{"compound": "Zn2SnO4 (P4122) with 25% of the Sn sites occupied by Mo (3.1×10²¹ cm⁻³)", "system": "regularly spaced neutral dopants, constrained to the pristine r2SCAN cell, no SO coupling", "method": "TASK on r2SCAN geometries", "remark": "not checked against measurements", "calculated mean energy of the second-lowest majority-spin impurity band in the gap (above the valence band edge) [eV]": 2.79, "calculated bottom of the second-lowest majority-spin impurity band in the gap (above the valence band edge) [eV]": 2.60, "calculated top of the second-lowest majority-spin impurity band in the gap (above the valence band edge) [eV]": 2.98, "filling of the second-lowest majority-spin impurity band in the gap [%]": 0.0, "share on Mo of the second-lowest majority-spin impurity band in the gap [%]": 76, "share on Mo's neighbors of the second-lowest majority-spin impurity band in the gap [%]": 18}
{"compound": "AlN (P63mc) with Te on 1.39% of the N sites (6.7×10²⁰ cm⁻³)", "system": "periodic array of neutral dopants, at the undoped r2SCAN lattice, site symmetry m, no spin-orbit coupling", "method": "LAK on r2SCAN geometries", "remark": "not checked against measurements", "calculated mean energy of the second-lowest majority-spin impurity band in the gap (above the valence band edge) [eV]": 4.03, "calculated bottom of the second-lowest majority-spin impurity band in the gap (above the valence band edge) [eV]": 3.94, "calculated top of the second-lowest majority-spin impurity band in the gap (above the valence band edge) [eV]": 4.06, "filling of the second-lowest majority-spin impurity band in the gap [%]": 100, "share on Te of the second-lowest majority-spin impurity band in the gap [%]": 0.0, "share on Te's neighbors of the second-lowest majority-spin impurity band in the gap [%]": 25}
{"compound": "MgZnO2, Pmc2₁ phase, with 12.5% of Mg replaced by Sb (2.6 × 10^21 cm^-3)", "system": "ordered alloy, periodic neutral dopants, undoped r2SCAN lattice, site symmetry m, no SOC", "method": "HSE06 on r2SCAN geometries", "remark": "not checked against measurements; the host is distorted throughout the cell; another form is close in energy, and other methods may prefer it", "calculated mean energy of the second-lowest majority-spin impurity band in the gap (above the valence band edge) [eV]": 3.50, "calculated bottom of the second-lowest majority-spin impurity band in the gap (above the valence band edge) [eV]": 3.45, "calculated top of the second-lowest majority-spin impurity band in the gap (above the valence band edge) [eV]": 3.56, "filling of the second-lowest majority-spin impurity band in the gap [%]": 100, "share on Sb of the second-lowest majority-spin impurity band in the gap [%]": 54, "share on Sb's neighbors of the second-lowest majority-spin impurity band in the gap [%]": 27}
{"compound": "4H-SiC (P63mc) with V on 6.25% of the Si sites (3.0×10²¹ cm⁻³)", "system": "periodic array of neutral dopants, site beside 4 C (quasi-cubic), at the undoped r2SCAN lattice, no spin-orbit coupling", "method": "TASK on r2SCAN geometries", "remark": "not checked against measurements", "calculated mean energy of the second-lowest majority-spin impurity band in the gap (above the valence band edge) [eV]": 1.86, "calculated bottom of the second-lowest majority-spin impurity band in the gap (above the valence band edge) [eV]": 1.53, "calculated top of the second-lowest majority-spin impurity band in the gap (above the valence band edge) [eV]": 2.03, "filling of the second-lowest majority-spin impurity band in the gap [%]": 10, "share on V of the second-lowest majority-spin impurity band in the gap [%]": 83, "share on V's neighbors of the second-lowest majority-spin impurity band in the gap [%]": 6}
{"compound": "3C-SiC (F-43m) at a substitutional O doping level of 7.6×10²⁰/cm³ (1.56% of Si sites)", "system": "non-SOC calculation, ordered array of charge-neutral dopants, local symmetry C2v, undoped lattice constants from r2SCAN", "method": "TASK on r2SCAN geometries", "remark": "not checked against measurements", "calculated mean energy of the second-lowest majority-spin impurity band in the gap (above the valence band edge) [eV]": 0.54, "calculated bottom of the second-lowest majority-spin impurity band in the gap (above the valence band edge) [eV]": 0.47, "calculated top of the second-lowest majority-spin impurity band in the gap (above the valence band edge) [eV]": 0.69, "filling of the second-lowest majority-spin impurity band in the gap [%]": 100, "share on O of the second-lowest majority-spin impurity band in the gap [%]": 22, "share on O's neighbors of the second-lowest majority-spin impurity band in the gap [%]": 43}
{"compound": "InGaZnO4 (R3m) with Te on 11.1% of the Ga sites (1.4×10²¹ cm⁻³)", "system": "crystal with Ga and Zn in separate layers, periodic array of neutral dopants, at the undoped r2SCAN lattice, site symmetry m, no spin-orbit coupling", "method": "LAK on r2SCAN geometries", "remark": "not checked against measurements; another form is close in energy, and other methods may prefer it", "calculated mean energy of the second-lowest majority-spin impurity band in the gap (above the valence band edge) [eV]": 1.54, "calculated bottom of the second-lowest majority-spin impurity band in the gap (above the valence band edge) [eV]": 1.49, "calculated top of the second-lowest majority-spin impurity band in the gap (above the valence band edge) [eV]": 1.58, "filling of the second-lowest majority-spin impurity band in the gap [%]": 100, "share on Te of the second-lowest majority-spin impurity band in the gap [%]": 50, "share on Te's neighbors of the second-lowest majority-spin impurity band in the gap [%]": 32}
{"compound": "InAlP2:O (space group P-4m2) with O substituting 1.56% of P, [O_P] = 3.4×10²⁰ cm⁻³", "system": "chemically ordered alloy, periodic neutral impurities, r2SCAN lattice of the undoped host, spin-orbit coupling neglected", "method": "LAK on r2SCAN geometries", "remark": "not checked against measurements", "calculated mean energy of the second-lowest majority-spin impurity band in the gap (above the valence band edge) [eV]": 2.15, "calculated bottom of the second-lowest majority-spin impurity band in the gap (above the valence band edge) [eV]": 2.07, "calculated top of the second-lowest majority-spin impurity band in the gap (above the valence band edge) [eV]": 2.30, "filling of the second-lowest majority-spin impurity band in the gap [%]": 0.0, "share on O of the second-lowest majority-spin impurity band in the gap [%]": 4, "share on O's neighbors of the second-lowest majority-spin impurity band in the gap [%]": 52}